First-principles data

Within r2SCAN, Zr4TaNb4V3N4 [I4mm] is found to have an electronic DOS in a window of about ±0.4 eV centered on the Fermi energy of 0.756 states/eV per atom and a ZrTaNbN–ZrNbVN mixing energy (P4mm endmembers as reference) of -1.035 meV per atom.
The (010) face of Cl2 Hg1 O2 Pb2 [C2/m] (d_slab = 5.8 Å) was studied in SevenNet-l3i5 (machine-learned potential), where its surface energy σ equals 0.29 J m⁻².
Bi3 Li4 Sb1 Sr4 [I4mm] was studied in PET-MAD-S 1.6 (machine-learned potential), where its formation energy from the elements equals -1.04 eV atom⁻¹.
A neutral Ag vacancy (next to 6 Ag, 4 Au and 2 Pt) in Ag2 Au1 Pt1 [Pmm2] (supercell of 32 atoms) was studied in HSE06, where its electronic DOS in a window of about ±0.4 eV centered on the Fermi energy equals 0.270 states/eV per atom.